DFT results

r2SCAN predicts that neutral Zr_{Mn} in MnV2ZrO6 [R3] (40-atom cell) has a net spin moment of the cell of 3 μB and a largest spin moment on one atom of 4.225 μB.
vdW-DF-C09 gives Si_{P} in AgZnPO4 [I-4] (1 in 5) a net spin moment of the cell of 0.998 μB and a largest spin moment on one atom of 0.120 μB.
PBEsol gives Bi_{Se} (site 1 of 3) in Be2Zn5S4Se3 [R3m] (1 in 9) (remark: doubtful: the moment doesn't fit the electron count, so bands are partly filled on this k-mesh) a net spin moment of the cell of 0.721 μB and a largest spin moment on one atom of 0.115 μB.
r2SCAN+rVV10 gives neutral H_{i} in Rb2LiCoCl6 [P-3m1] (30-atom cell) a net spin moment of the cell of 11 μB and a largest spin moment on one atom of 2.890 μB.
r2SCAN predicts that Au_{Co} (next to 6 Co and 6 Ru) in Ru2IrCo2 [R3m] (25% Au) (remark: doubtful) has a net spin moment of the cell of 7.763 μB.
HISS predicts that Ti_{V} in Ba2V2O5 [P4/mmm] (1 in 8) (remark: doubtful: the cells may be in different spin or electronic states, so their differences needn't come from the stated change) has a net spin moment of the cell of 15 μB.
LDA predicts that Bi_{V} (site 3 of 3) in Ba2V3O9 [P21] (1 in 6) has a net spin moment of the cell of 0.000 μB and a largest spin moment on one atom of 0.000 μB.
r2SCAN-L predicts that Cr substituting for Si in MgSiO3 post-perovskite [Cmcm] (8.33% Cr) has a net spin moment of the cell of 2 μB and a largest spin moment on one atom of 1.956 μB.
PBEsol gives Hf_{Al} in chalcopyrite CuAlTe2 (25% Hf) a net spin moment of the cell of 0.932 μB and a largest spin moment on one atom of 0.437 μB.
rVV10 predicts that P_{S} (site 2 of 2) in Zr3S2Se4 [P3m1] (12.5% P) (remark: doubtful) has a net spin moment of the cell of 0.315 μB and a largest spin moment on one atom of 0.046 μB.
r2SCAN gives a neutral Cs vacancy in Cs2CaMnF6 [Fm-3m] (30-atom cell) a net spin moment of the cell of 14 μB and a largest spin moment on one atom of 4.402 μB.
HSE06 predicts that O_{N} in r-BN [R3m] (1 in 32) (remark: doubtful) has a net spin moment of the cell of 0.250 μB and a largest spin moment on one atom of 0.015 μB.
HLE17 gives P_{Se} (site 3 of 4) in ordered Cd0.75Hg0.25Se [Pm] (6.25% P) (remark: doubtful) a net spin moment of the cell of 0.234 μB and a largest spin moment on one atom of 0.053 μB.
r2SCAN+D3(BJ) gives Te substituting for Br in H6AlO4Br [C2/c] (1 in 4) a net spin moment of the cell of 1 μB and a largest spin moment on one atom of 0.392 μB.
r2SCAN predicts that a neutral Ba vacancy (site 1 of 2) in Ba3CaF8 [I4/mmm] (24-atom cell) has a net spin moment of the cell of 2 μB and a largest spin moment on one atom of 0.147 μB.
LDA gives B_{Si} in Ba2SiO4 [P21/m] (1 in 8) a net spin moment of the cell of 1 μB and a largest spin moment on one atom of 0.494 μB.
HISS predicts that Cd_{Cu} (site 2 of 5) in Co3Ag4Cu5 [P3m1] (20% Cd) (remark: doubtful) has a net spin moment of the cell of 6.644 μB.
AM05 predicts that Bi substituting for Zn (6-fold site) in Zn2TiO4 [P4322] (1 in 8) (remark: doubtful) has a net spin moment of the cell of 0.000 μB and a largest spin moment on one atom of 0.000 μB.
r2SCAN+D3(BJ) gives S_{N} in C3N [Cmmm] (6.25% S) a net spin moment of the cell of 0.961 μB and a largest spin moment on one atom of 0.393 μB.
r2SCAN+rVV10 gives Ag_{Pt} in TiMnPtAl [F-43m] (1 in 8) (remark: doubtful: the moment doesn't fit the electron count, so bands are partly filled on this k-mesh) a net spin moment of the cell of 18.59 μB and a largest spin moment on one atom of 3.698 μB.
PBEsol predicts that a vanadium substitutional on Si in HfSiO4 [I41/amd] (1 in 8) has a net spin moment of the cell of 1 μB and a largest spin moment on one atom of 0.712 μB.
TASK gives Ta_{Cu} in 2H-CuAlO2 [P63/mmc] (25% Ta) (remark: doubtful: the moment doesn't fit the electron count, so bands are partly filled on this k-mesh) a net spin moment of the cell of 0.766 μB and a largest spin moment on one atom of 0.472 μB.
HSEsol gives Zn_{Ni} in BiNiF6 [R-3] (1 in 4) (remark: doubtful) a net spin moment of the cell of 2 μB.
r2SCAN predicts that Cr_{Ta} in Zn3Ta2O8 [C2/c] (1 in 4) has a net spin moment of the cell of 1 μB.
WC predicts that S_{N} in α-Li3N (1 in 8) (remark: doubtful: the moment doesn't fit the electron count, so bands are partly filled on this k-mesh) has a net spin moment of the cell of 0.701 μB and a largest spin moment on one atom of 0.009 μB.
BLYP+U predicts that Lu_{Ca} (site 1 of 2) in CaMoO4 [C2/m] (1 in 4) has a net spin moment of the cell of 1 μB and a largest spin moment on one atom of 0.636 μB.
optB88-vdW predicts that neutral V_{Sc} (site 3 of 3) in Y2Sc5InN8 [C2/m] (32-atom cell) (remark: doubtful: the moment doesn't fit the electron count, so bands are partly filled on this k-mesh) has a net spin moment of the cell of 1.7 μB and a largest spin moment on one atom of 0.453 μB.
HSE06 gives Cs substituting for Rb in RbTbS2 [R-3m] (1 in 7) a net spin moment of the cell of 42 μB and a largest spin moment on one atom of 5.899 μB.
PBEsol predicts that Mo_{V} in BiVO4 [Pnna] (1 in 8) has a net spin moment of the cell of 1 μB and a largest spin moment on one atom of 0.218 μB.
r2SCAN+D4 predicts that O_{F} in Hg3S2F2 [I213] (25% O) has a net spin moment of the cell of 1 μB and a largest spin moment on one atom of 0.629 μB.
LDA predicts that W substituting for Te (4-fold site) in Ga2Te5 [I4/m] (1 in 20) has a net spin moment of the cell of 4 μB and a largest spin moment on one atom of 2.335 μB.
PBEsol predicts that Ga_{Sn} in Hf3Sn2S2Se8 [P-3m1] (1 in 6) (remark: doubtful) has a net spin moment of the cell of 0.000 μB and a largest spin moment on one atom of 0.000 μB.